crystal  symmetry  case  theory  result
HfWO₄  P4/nmm  -  PBEsol  E_form -2.54 eV/atom
Zr₅Fe₂Pd  I4/mcm  Ni substituting for Fe, substitution level 1/8  PBEsol  energy of substitution -0.42 eV